First-principles data

Task: estimate the PBEsol result for InAlN2 (I-42d) (+1.2% biaxial strain in the (001) plane).
Answer: min. optical phonon freq. at Γ (imag. as negative) 148.6 1/cm